Computed values

Calculations on a Mn atom occupying an Al lattice site (Mn_Al) in B3 aluminum arsenide (ground-state structure at each charge state q) with DFT-r2SCAN (remark: not checked against measurements) yield a lowest principal elastic dipole moment at charge +1 and EF = Ev (positive sign: defect expands the lattice) of -1.1 eV, an intermediate principal value of the elastic dipole tensor (positive = expansive) for charge state +1, Fermi level at the VBM of -1.1 eV and a maximum eigenvalue of the elastic dipole tensor Pij for q = +1 and EF = E_VBM (positive = expansive) of 3.7 eV. With RPBE ΔSCF on r²SCAN+rVV10 geometries, we obtain for an O atom (in C3NiO3; bonded to C; O-C 1.14 Å) of the adsorbed product of the step Ni(CO)4 → Ni(CO)3* + CO* on pristine iridium (111) substrate (surface coverage 0.98 nm⁻²) (remark: not checked against measurements; the product may have lower forms; a charge-transfer final state, so the main line may lie higher) an O 1s BE shift (after adding the work function of the surface without adsorbates, reference: O attached to C in Ni(CO)4 vapor) of -2.26 eV. Calculations on an In atom (bonded to 5 O; to 6 O without the defect; 2.36 Å from the defect) at an O vacancy (charge 0; the missing O was bonded to 3 In and 1 Ga; nearest metals In at 1.9 Å, In at 2.1 Å, In at 2.4 Å, Ga at 2.4 Å and Ga at 3.7 Å) in amorphous In-Ga-Zn oxide (In:Ga:Zn = 3:2:1) with LAK on r²SCAN geometries (remark: such values missed their lab check, which had only other elements; a learned potential made the glass; it may ionize in a larger cell) yield a C_Q(¹¹⁵In) of 225 MHz. Calculations on an O atom (bonded to 1 In and 3 Zn; 2.70 Å from the defect) at an O vacancy (charge 0; the missing O was bonded to 3 In and 1 Zn; nearest metals In at 2.0 Å, Zn at 2.4 Å, In at 2.5 Å, In at 2.5 Å and In at 3.0 Å) in amorphous In-Ga-Zn-O (In:Ga:Zn = 1:3:6) with LAK on r²SCAN geometries (remark: such values missed their lab check; a learned potential made the glass; it may ionize in a larger cell) yield a ¹⁷O C_Q of -2.17 MHz. With optB88-vdW//rev-vdW-DF2, we obtain for the reaction Ni(iPr-dad)2* → Ni(iPr-dad)* + iPr-dad* on Ni/Si-terminated NiSi(111) precovered with 0.6 iPr-dad per nm² (1.54 nm² cell, iPr-dad: 1,4-diisopropyl-1,4-diazabutadiene) (remark: the same calculation in rev-vdW-DF2 missed its lab check on clean surfaces' barriers; the layer rearranges into a higher form than its reference, and a lower one may exist; any barrier to entering the layer is left out; DFT didn't follow the whole path) an apparent activation energy relative to the gas-phase reactant of -0.87 eV. With rev-vdW-DF2, we obtain for NH3 on C2H5-precovered Ru(0001) (3.9 C2H5/nm²) (1.02 nm² surface supercell) (remark: this method missed its lab check on clean surfaces) an adsorbate binding energy (negative = attractive) of -0.72 eV and an adsorption energy penalty vs. the clean surface (positive = weaker binding) of 0.47 eV. Calculations on the Li–Ca complex (Li_Ga–Ca_Ga) in wurtzite gallium(III) nitride (space group P63mc, #186) (charge -2, spin 1/2, about Cs symmetry, nucleus: Ga with 4 N at 1.94 to 1.96 Å, 3.35 Å from the atom with the most spin) with r²SCAN on HSE06 geometries yield a ⁶⁹Ga quadrupole coupling constant of 4.92 MHz and an atomic spin population (Voronoi partitioning) of -0.002 electrons. With HISS, we obtain for a Sb atom occupying a Si lattice site (Sb_Si) in sinoite (disilicon dinitride oxide) (total spin moment of 1 μB in the 0 charge state and 0 μB in the -1 charge state) a generalised configuration coordinate offset ΔQ between the 0 and -1 charge states of 3.11 amu^½ Å and a largest shift in atomic position between the relaxed 0 and -1 charge states of 0.31 Å. With PBEsol on rescaled r²SCAN geometries, we obtain for the substitutional W-W pair on Cu sites in Cu (copper) (space group Fm-3m, #225) (separated by 2.48 Å, their lattice sites by 2.53 Å, 4 host atoms adjacent to both, 108-site supercell) (remark: the same calculation in r2SCAN missed its lab check on indium's pairs in Cu and Ag; the interaction reaches far, so further shells and periodic images may matter) a pair binding energy (positive when binding is favorable) of 0.994 eV. Calculations on cleavage of hydrogen from surface-bound CH3NH2, with CH2NH2 and H both staying adsorbed, on NiAl(100) terminated by aluminum with harmonic transition-state theory on rev-vdW-DF2 (remark: this method missed its lab check on barriers) yield a base-10 logarithm of the forward reaction rate constant in s⁻¹ at 200 °C of 1.2, a base-10 logarithm of the forward reaction rate constant in s⁻¹ at 300 °C of 3.1, a base-10 logarithm of the forward reaction rate constant in s⁻¹ at 400 °C of 4.4, a log10 kb (s⁻¹ per site, unit coverages) at 300 °C of -2.5 and a log10 of the reaction probability per gas-surface collision at 300 °C of -1.4. Calculations on the band of the O-H stretch of OH bonded to Hf and Si (one mode per cell) at the reacting site before the step O-Hf(OMe)3* + H2O → O-Hf(OH)(OMe)2* + MeOH (earlier: Hf(OMe)4 monomer binds at O-H and loses OMe as MeOH) on alpha-cristobalite SiO2 (101) surface carrying 4.9 × 10¹⁴ single silanols/cm² (1.6 nm² supercell) with DFT-PBEsol (remark: such values missed their lab check in r2SCAN+rVV10) yield a vibrational frequency in the harmonic approximation of 3490 cm⁻¹. With DFT-r2SCAN, we obtain for TaC (space group Fm-3m) (in tension along [110], other stresses relaxed) (remark: this method missed its lab check; in r2SCAN an instability sets in before the peak) an ideal strength in tension (first peak of the true stress vs. strain curve) of 63.4 GPa and an ideal strength to Young's modulus ratio of 0.120.